Calculated properties

| Crystal | Space group | System | Functional | Remark | Surface energy [J/m²] |
|---|---|---|---|---|---|
| orthorhombic SnZrS3 | No. 62 | (010) surface plane, 5.5 Å film | DFT-r2SCAN | - | 0.6 |
| orthorhombic Ni5In | No. 65 | (100) surface plane, 5.5 Å film | AM05 | doubtful: it includes the strain energy of another functional's geometry | 2.3 |
| tetragonal WIr2Ga | No. 123 | (110) surface plane, 8.0 Å film | DFT-PBEsol | - | 2.8 |
| tetragonal ZrTiPdIn | No. 99 | (110) surface plane, 8.5 Å film | DFT-HSE06 | doubtful: it includes the strain energy of another functional's geometry | 1.4 |
| L21 Rh2CuSn | - | (110) surface plane, 6.5 Å film | DFT-HSE06 | doubtful: it includes the strain energy of another functional's geometry | 1.7 |
| trigonal AuIn2SnBi | No. 156 | (11-20) surface plane, 6.8 Å film | r2SCAN+SOC | doubtful: it includes the strain energy of another functional's geometry | 0.5 |
| trigonal TiCo2P2 | No. 164 | (11-20) surface plane, 7.2 Å film | BEEF-vdW | doubtful: it includes the strain energy of another functional's geometry | 1.9 |
| Pb5SSe2Te2 | Imm2 | (100) surface, 8.8 Å film | SG4 | doubtful: it includes the strain energy of another functional's geometry | 0.3 |